Simulation summary

Compound  Symmetry  Case  Functional  Remark  Result
oxidative addition reaction [Rh(acac)] + CH4 → [RhH(acac)(CH3)] in the gas phase  -  acac: acetylacetonate  ωB97X-D3(BJ)  -  internuclear distance R(C-H) of the ruptured bond in the reaction product 2.38 angstrom; residual C···H Mayer bond order in the product after cleavage of that bond 0.04; d(Rh–C) of the new bond in the product 2.01 angstrom; Mayer bond order (MBO) of the newly formed Rh–C bond in the product 1.02; d(Rh–H) of the new bond in the product 1.50 angstrom; Mayer bond order (MBO) of the newly formed Rh–H bond in the product 0.96
SiH2(NMe2)2 adsorbed on α-cristobalite SiO2(101) with 2.4 OSiMe3 and 2.4 OH per nm²  -  adsorbed without dissociation, 0.61/nm²  ωB97M-V//r²SCAN+rVV10  not checked against measurements; distant slab atoms move, so it may depend on the cell's size; one of several forms of this termination  electronic adsorption energy ΔE_ads, exothermic negative -0.81 eV
amorphous Ga-Zn mixed oxide with a molar Ga-to-Zn ratio of 5:1  -  Ga atom (neighbours O at 1.84, 1.86 and 1.89 Å; nearest metal Ga at 2.96 Å; 1.66 Å from the defect) with the most spin in its sphere at an O vacancy (charge +1; the missing O was bonded to 3 Ga; nearest metals Ga at 1.7 Å, Ga at 1.9 Å, Ga at 2.1 Å, Ga at 2.8 Å and Zn at 3.1 Å)  HSE06 on r²SCAN geometries  not checked against measurements; a learned potential made the glass; this method's Ga and In couplings were 30 to 70% too small in two measured radicals; the isotropic part lacks core polarization; this form is never the stable one in HSE06  isotropic average Tr(A)/3 of the ⁶⁹Ga hyperfine tensor 1852 MHz; principal hyperfine parameter Aii(⁶⁹Ga), smallest by absolute value 1782 MHz; principal value of A(⁶⁹Ga) with the second-largest magnitude 1783 MHz; ⁶⁹Ga hyperfine tensor eigenvalue of greatest magnitude 1990 MHz
an isolated pair of neutral Zr and In atoms  -  lowest electronic state found, spin-unrestricted  scalar-relativistic r²SCAN  -  expectation value of S² at a separation of 0.3 Å 8.76; expectation value of S² at a separation of 0.35 Å 8.76; expectation value of S² at a separation of 0.4 Å 0.76; expectation value of S² at a separation of 0.45 Å 3.76; expectation value of S² at a separation of 0.5 Å 8.77; expectation value of S² at a separation of 0.6 Å 3.78
ferroelectric o-phase (Pca21) Hf0.5Zr0.5O2 (001) layer between two grounded N-terminated NbN (111) contacts  -  8 cation planes thick, ordered alloy, rock-salt NbN strained to fit the film, abrupt single-domain model, polarization counted from cubic fluorite, at the interface that the polarization points toward  r²SCAN+rVV10  not checked against measurements; an electrode reconstructed; the film reconstructed here  surface density of contacts between the film's Hf and the electrode's Nb 12.6 per nm²; smallest interatomic separation between film-side Hf and electrode-side Nb 3.28 angstrom; average Hf–Nb contact length (Hf in the film, Nb in the electrode) 3.60 angstrom
cristobalite-like germanium(IV) selenide  I-42d  P in an interstitial position (P_i)  G0W0 from r²SCAN + r²SCAN+rVV10 relaxation energies  a lower state may be missing; a charge may not be stable; not converged with the cell's size; not checked against measurements  donor level (+/0) above Ev 0.99 eV; acceptor level (0/-) above Ev 1.17 eV
initially clean m-HfO2(-111) after O → 2 F exchange at 1.5 O sites per nm²  -  removal of one surface atom as HfF4(g), lateral cell area of 1.31 nm²  HSE06//r²SCAN+rVV10  not checked against measurements; an upper bound  E_removal (easiest site found, any ligands from the surface) 6.85 eV
bare Co(0001)  -  reaction [C5H14NSi]* + Ru(EtCp)2 → EtCp* + [C5H14NSi]Ru(EtCp)* (Ru(EtCp)2 = bis(ethylcyclopentadienyl)ruthenium) at a full inhibitor layer of (dimethylamino)trimethylsilane (bound by SiMe3(NMe2) → SiC5H14N* + ½ H2; 2.0 per nm²), less one molecule per cell,, 1.47 nm² cell, gas at 10 Pa  transition-state theory on r²SCAN+rVV10  not checked against measurements; from a constrained structure, not a true saddle; with estimated vibrations  log₁₀ of the Arrhenius prefactor for the surface reaction starting from the adsorbed state, in s⁻¹, at 250 °C 13.1; log10[k(250 °C)/s⁻¹] for the adsorbed precursor state reacting -25.3
gaseous Ni(C13H15)2 (C13H15 has SMILES CC(C)(C)[c-]1ccc2ccccc21)  -  from the crystal with space group P-1, 2 formula units per primitive cell  r²SCAN on an unrelaxed geometry taken from a crystal  -  energy of the S = 1 state relative to the S = 0 state 84 kJ/mol
TiN(100) (clean surface)  -  H2 adsorbed on a full inhibitor layer of hexamethyldisilazane (bound by SiMe3(NHSiMe3) → Si2C6H18N* + ½ H2; 1.7 per nm²), 1.78 nm² supercell, gas pressure 10 Pa  transition-state theory on r²SCAN+rVV10  this method missed its lab check on layers' densities and losses  log10 θ_mol,eq (fractional, non-reactive) at 250 °C -6.5
F on O's site in amorphous In-Ga oxide (In:Ga = 3:1)  -  at an O site originally bonded to In at 2.14 Å, In at 2.19 Å, In at 2.28 Å  DFT (r2SCAN)  a learned potential made the glass; not checked against measurements; one site in one model  ΔE_rxn of O vacancy filling (½F2 reference, charge 0 → +1, EF = EC, negative when favored) -5.32 eV; ΔE_rxn of O vacancy filling (½F2 reference, charge +2 → +1, EF = EC, negative when favored) -4.65 eV
4H-SiC  P63mc  interstitial N, net spin 1 μB at charge 0 and 0 μB at charge -1, in a metastable form at charge 0  DFT (r2SCAN)  such energies were too low in their lab check  vertical optical transition energy for electron ionization at q = -1 2.17 eV; photon energy of vertical emission on hole capture at charge -1, if radiative 0.43 eV
perovskite (CaTiO3)_8 containing 2 Ca-site La and 2 Ti-site Al  -  P1, one SQS, σij = 0  DD-PBE0 on r²SCAN+rVV10 geometries  not checked against measurements  theoretical energy band gap 3.8 eV
p(2×2) asymmetric-dimer reconstruction of clean Ge(100)  -  surface Ge atom (bonded to 3 Ge, and to Br of the adsorbate; 0.5 Å below the adsorbate-free surface's top heavy atom) beside reacted HBr (split into Br (on Ge) and H (on Ge)), adsorbed at an areal density of 0.78/nm²  PBEsol ΔSCF on r²SCAN+rVV10 geometries  its lab check passed, but had no case like this; a 3p hole stands in for the 3d one; other products may be lower  EB(Ge 3d5/2) (adsorbate-free surface E_vac = 0, calibrated to one experimental line) 34.16 eV; Ge 3d5/2 chemical shift referenced to the substrate's own Ge 3d5/2 line 0.34 eV
gas-phase ion-pair formation e⁻ + TaF4(NHMe) → TaF3(NHMe)⁺ + F⁻ + e⁻  -  -  r²SCAN-D4//ωB97X-D3(BJ)  not checked against measurements  0 K thermochemical threshold energy 9.45 eV
gas-phase EI fragmentation SiFClBr2 + e⁻ → [SiClBr2]⁺ + F + 2e⁻  -  -  ωB97M-V//ωB97X-D3(BJ)  not checked against measurements  0 K thermochemical threshold energy 14.10 eV
B1-phase AlN with Gd occupying 4.17% of cation sites  -  fully relaxed Al46Gd2N48 supercell, one special quasi-random structure  HSE06 on r²SCAN+rVV10 geometries  this method missed its lab check; 4f levels left out  theoretical energy band gap (counting any defect levels) 5.1 eV
a free-standing (101) film of 5 cation layers cut from tetragonal (P42/nmc) Hf0.5Zr0.5O2  -  indexed on a 3.6 × 3.6 × 5.2 Å cell, Hf and Zr in alternate planes, with 2 × (O replaced by NH) on each face per 45 Å² cell  r²SCAN+rVV10  not checked against measurements  surface stress component parallel to the 7.16 Å lattice vector (positive = tensile) 5.48 N/m; surface stress perpendicular to the 7.16 Å cell edge (tensile positive) 4.93 N/m; abs. shear surface stress (along the 7.16 Å cell axis) 0.01 N/m
molybdenum  Im-3m  freestanding (100) thin film (t = 3 nm), 19-atomic-layer-thick film  DFT (r2SCAN)  this method missed its lab check on elements' work functions  electron work function 3.73 eV
unsupported (111) nanosheet comprising 3 cationic layers of orthorhombic Pca21-ZrO2  -  P ∥ c, 4 × (O → 2 F) per face, 46 Å² cell  r²SCAN+rVV10  not checked against measurements; it may have no barrier to the lower form; only metastable  vacuum level difference between the polar faces (positive minus negative) -0.51 eV; change in ionization potential relative to the bare film (from the bulk VBM, averaged over both surfaces) 2.22 eV
an extra Pb atom in amorphous Al2O3  -  charge +3, Fermi level at mid-gap, mean over cells' lowest sites  DD-PBE0 on r²SCAN geometries  not checked against measurements; a learned potential made the glass; charge or spin leaves the guest in some cells; the glass settled further in some cells  dissolution energy with respect to a free Pb atom 0.81 eV
the gas-phase ion-pair formation e⁻ + As(O)H → AsH⁺ + O⁻ + e⁻  -  -  B2GP-PLYP-D3(BJ)//ωB97X-D3(BJ)  not checked against measurements  0 K thermochemical threshold energy 12.72 eV
surface-bound SiCl2F on silicon-terminated Mo5Si3(110)  -  -  rev-vdW-DF2  -  adsorbate net charge from Bader charge analysis -0.40 e; work function change upon adsorption at one adsorbate per 1.01 nm² 0.44 eV; maximum harmonic vibrational wavenumber of the adsorbate 811 1/cm
clean Si(001)-(2×1) surface with one Ga substituted just below the reaction site  -  reaction SiH4(g) → SiH3* + H* (dissociative adsorption) at the two atoms of one dimer (bare Si and bare Si), 2.36 nm² slab cell  transition-state theory on r²SCAN+rVV10  this method missed its lab check on barriers  log10 of the rate in s⁻¹ per unoccupied site for gas-phase reactant at 1 Torr crossing the barrier at 400 °C 3.2; log10 of the rate in s⁻¹ per unoccupied site for gas-phase reactant at 1 Torr crossing the barrier at 600 °C 3.2; log10 of the rate in s⁻¹ per unoccupied site for gas-phase reactant at 1 Torr crossing the barrier at 800 °C 3.2; log10 of the rate in s⁻¹ per unoccupied site for gas-phase reactant at 1 Torr crossing the barrier at 1000 °C 3.2; log10[k(400 °C)/s⁻¹], starting from the adsorbed state 9.9; log10[k(600 °C)/s⁻¹], starting from the adsorbed state 10.3